First-principles data

rev-vdW-DF2 run on Hf(NH)I2 adsorbed on HfN(100) exposing both Hf and N atoms (remark: the program warned about an electronic state) finished: shortest interfacial Hf–N bond, adsorbate Hf to surface N = 2.10 Å, shortest bond between an Hf atom of the adsorbate and an Hf atom of the surface = 3.06 Å, shortest interfacial I–Hf bond, adsorbate I to surface Hf = 3.00 Å, shortest interfacial N–Hf bond, adsorbate N to surface Hf = 2.14 Å, Hf–I bond length in the adsorbate = 2.93 Å, Hf–N bond length in the adsorbate = 1.97 Å